LAK on r2SCAN geometries run on InGaZnO₄ quenched into the amorphous state at 270 K ps⁻¹, Ga atom (bonded to 5 O; 3.77 Å from the defect) at an O vacancy holding two H (charge +2; as one H on metal and a hydroxyl; the missing O was bonded to 3 Zn; nearest metals Zn at 1.8 Å, Zn at 2.2 Å, Zn at 2.5 Å, Zn at 3.2 Å and In at 3.7 Å) (remark: such values missed their lab check; a learned potential made the glass) finished: ⁷¹Ga quadrupolar coupling constant C_Q = -27.5 MHz